First-principles data

Compound & Symmetry & Theory & Remark & net spin moment [μB per atom] \\
\hline
Janus SnSeS & - & r2SCAN+rVV10 & - & 0.00 \\
CaYbHf$_{2}$O$_{6}$ & No. 11 & r²SCAN & - & 0.00 \\
Rb$_{2}$SeF$_{6}$ & No. 225 & r²SCAN & - & 0.00 \\
Na$_{2}$CaSe$_{2}$ & No. 46 & r2SCAN+rVV10 & - & 0.00 \\
CsAgTe & No. 63 & r2SCAN+rVV10 & - & 0.00 \\
TlAl$_{3}$Se$_{5}$ & No. 160 & HSEsol & - & 0.00 \\
SrSnS2 & P41212 & r2SCAN+rVV10 & - & 0.00 \\
LaPt$_{2}$O$_{4}$ & No. 88 & GGA-PBEsol & - & 0.00 \\
Cu$_{3}$Ru$_{4}$O$_{12}$ & No. 2 & r²SCAN & the magnetic order is undecided & 0.00 \\
AgPbI$_{3}$ & No. 12 & r2SCAN+rVV10 & - & 0.00 \\
Tb$_{2}$(O$_{2}$)$_{3}$ & No. 167 & r²SCAN & 4f moments left out & 0.00 \\
Fe$_{7}$Rh$_{2}$Pd$_{3}$ & No. 115 & r²SCAN & - & 1.97 \\